According to r2SCAN, NRe2Zr4 (Fd-3m, #227) has a zz component of the Re electric-field-gradient tensor in its principal axis system of -12.8 ×10²¹ V/m², a quadrupole asymmetry parameter for rhenium of 0.00, a modulus of the rhenium nuclear quadrupole coupling e²Qq/h of 599 MHz, a highest nuclear quadrupole resonance frequency of rhenium of 180 MHz, a zz component of the N electric-field-gradient tensor in its principal axis system of 0.57 ×10²¹ V/m² and a quadrupole asymmetry parameter for nitrogen of 0.00.